Simulation summary

We ran TPSS on the (001) surface of LiSbS2 (C2/c) (10.9 Å film) (remark: doubtful: it includes the strain energy of another functional's geometry) and found that its surface energy is 0.21 J/m². We ran PET-MAD-S 1.6 (machine-learned potential) on the InAl₂ (101̄0) surface (P3̄m1) (15.9 Å film) and found that its surface energy is 0.38 J/m². We ran GGA-PBEsol on the (111) surface of Mg3Sn (Pm-3m) (12.8 Å film) and found that its surface energy is 0.61 J/m². When the (110) surface of Rb2KScH6 (Fm-3m) (6.5 Å film) is calculated with PET-MAD-S 1.6 (machine-learned potential), the surface energy is 0.36 J/m². We ran r²SCAN on the CdHgS₂ (100) surface (Pmn2₁) (12.7 Å film) and found that its surface energy is 0.30 J/m². When the Sc₄AlN₅ (100) surface (C2/m) (18.0 Å film) is calculated with PET-OMAD-S (machine-learned potential), the surface energy is 3.42 J/m². When the (100) surface of SnGeO4 (P-421m) (9.2 Å film) is calculated with r²SCAN (remark: doubtful: it includes the strain energy of another functional's geometry), the surface energy is 1.31 J/m². When the Cd₂SnO₄ (010) surface (Pbam) (5.0 Å film) is calculated with PET-MAD-S 1.6 (machine-learned potential), the surface energy is 1.10 J/m². We ran GGA-PBEsol on the bcc V (110) surface (4.2 Å film) and found that its surface energy is 2.73 J/m². In the lab, V (bcc, Im-3m) shows a mean surface energy of 2.5 J/m². When the PbSbS₂Br (100) surface (C2/m) (20.5 Å film) is calculated with LAK (remark: doubtful: it includes the strain energy of another functional's geometry), the surface energy is 0.18 J/m². When the body-centered tetragonal In (100) surface (7.7 Å film) is calculated with DFT-LDA, the surface energy is 0.53 J/m². In experiments on In (I4/mmm), the mean surface energy is 0.6 J/m². We ran PET-OMat-S (machine-learned potential) on the CaNiGeH (100) surface (P4/nmm) (7.9 Å film) and found that its surface energy is 0.88 J/m².